Calculated properties

With r2SCAN meta-GGA, we obtain for Fe₄Co₂SnSi (P-4m2) a 3d-projected local density of states at the Fermi level per eV per iron atom of 0.62, a 3d-projected local density of states at the Fermi level per eV per cobalt atom of 0.87, a 5s-projected local density of states at the Fermi level per eV per tin atom of 0.031, a 5p-projected local density of states at the Fermi level per eV per tin atom of 0.20 and a 3p-projected local density of states at the Fermi level per eV per silicon atom of 0.23.

Calculations on TaCo₃B₂ (P6/mmm) with r2SCAN meta-GGA yield a 5d-projected local density of states at the Fermi level per eV per tantalum atom of 0.61, a 3d-projected local density of states at the Fermi level per eV per cobalt atom of 0.54 and a 2p-projected local density of states at the Fermi level per eV per boron atom of 0.14.

With r2SCAN meta-GGA, we obtain for Y₃MgRhIr₂Zn₂ (Amm2) a 4d-projected local density of states at the Fermi level per eV per yttrium atom of 0.60, a 4d-projected local density of states at the Fermi level per eV per rhodium atom of 0.26, a 5d-projected local density of states at the Fermi level per eV per iridium atom of 0.33 and a 3d-projected local density of states at the Fermi level per eV per zinc atom of 0.009.

Calculations on HfTa₂Rh₅ (Pbam) with r2SCAN meta-GGA yield a 5d-projected local density of states at the Fermi level per eV per hafnium atom of 1.10, a 5d-projected local density of states at the Fermi level per eV per tantalum atom of 0.79 and a 4d-projected local density of states at the Fermi level per eV per rhodium atom of 0.50.

Calculations on V4Ir5Ga (P4/mmm) with r2SCAN meta-GGA yield a 3d-projected local density of states at the Fermi level per eV per vanadium atom of 0.98, a 5d-projected local density of states at the Fermi level per eV per iridium atom of 0.32, a 4s-projected local density of states at the Fermi level per eV per gallium atom of 0.020 and a 4p-projected local density of states at the Fermi level per eV per gallium atom of 0.082.

With r2SCAN meta-GGA, we obtain for Sr₂Ag₆Ga₃ (R-3c) a 4d-projected local density of states at the Fermi level per eV per strontium atom of 0.37, a 4d-projected local density of states at the Fermi level per eV per silver atom of 0.028, a 4s-projected local density of states at the Fermi level per eV per gallium atom of 0.034 and a 4p-projected local density of states at the Fermi level per eV per gallium atom of 0.33.

With r2SCAN meta-GGA, we obtain for Ca₃Pd₃Tl₂Pb (Amm2) a 3d-projected local density of states at the Fermi level per eV per calcium atom of 0.25, a 4d-projected local density of states at the Fermi level per eV per palladium atom of 0.16, a 6s-projected local density of states at the Fermi level per eV per thallium atom of 0.038, a 6p-projected local density of states at the Fermi level per eV per thallium atom of 0.70, a 6s-projected local density of states at the Fermi level per eV per lead atom of 0.042 and a 6p-projected local density of states at the Fermi level per eV per lead atom of 0.57.

Calculations on La₂CuGa₃ (P-6m2) with r2SCAN meta-GGA yield a 5d-projected local density of states at the Fermi level per eV per lanthanum atom of 1.11, a 4f-projected local density of states at the Fermi level per eV per lanthanum atom of 0.11, a 3d-projected local density of states at the Fermi level per eV per copper atom of 0.18, a 4s-projected local density of states at the Fermi level per eV per gallium atom of 0.015 and a 4p-projected local density of states at the Fermi level per eV per gallium atom of 0.51.

With r2SCAN+rVV10, we obtain for Fr₂Cl₁₃ (P-1) a 3p-projected local density of states at the Fermi level per eV per chlorine atom of 0.085.

With r2SCAN meta-GGA, we obtain for CaAg₃Ga₂ (P6/mmm) a 3d-projected local density of states at the Fermi level per eV per calcium atom of 0.49, a 4d-projected local density of states at the Fermi level per eV per silver atom of 0.057, a 4s-projected local density of states at the Fermi level per eV per gallium atom of 0.090 and a 4p-projected local density of states at the Fermi level per eV per gallium atom of 0.44.

With r2SCAN meta-GGA, we obtain for CaYCu₄ (Immm) a 3d-projected local density of states at the Fermi level per eV per calcium atom of 0.44, a 4d-projected local density of states at the Fermi level per eV per yttrium atom of 1.12 and a 3d-projected local density of states at the Fermi level per eV per copper atom of 0.075.

Calculations on NbRhPt2 (P4/mmm) with r2SCAN meta-GGA yield a 4d-projected local density of states at the Fermi level per eV per niobium atom of 0.52, a 4d-projected local density of states at the Fermi level per eV per rhodium atom of 0.31 and a 5d-projected local density of states at the Fermi level per eV per platinum atom of 0.20.

With r2SCAN meta-GGA, we obtain for Ag2Ga5 (C2/m) a 4d-projected local density of states at the Fermi level per eV per silver atom of 0.069, a 4s-projected local density of states at the Fermi level per eV per gallium atom of 0.12 and a 4p-projected local density of states at the Fermi level per eV per gallium atom of 0.27.

Calculations on Ca₃LaAu₄ (Im-3m) with r2SCAN meta-GGA yield a 3d-projected local density of states at the Fermi level per eV per calcium atom of 0.53, a 5d-projected local density of states at the Fermi level per eV per lanthanum atom of 1.17, a 4f-projected local density of states at the Fermi level per eV per lanthanum atom of 0.18 and a 5d-projected local density of states at the Fermi level per eV per gold atom of 0.063.

With r2SCAN meta-GGA, we obtain for Ag₅As (Cm) a 4d-projected local density of states at the Fermi level per eV per silver atom of 0.037, a 4s-projected local density of states at the Fermi level per eV per arsenic atom of 0.046 and a 4p-projected local density of states at the Fermi level per eV per arsenic atom of 0.43.

Calculations on ScNiPtZn (F-43m) with r2SCAN meta-GGA yield a 3d-projected local density of states at the Fermi level per eV per scandium atom of 0.54, a 3d-projected local density of states at the Fermi level per eV per nickel atom of 0.66, a 5d-projected local density of states at the Fermi level per eV per platinum atom of 0.29 and a 3d-projected local density of states at the Fermi level per eV per zinc atom of 0.008.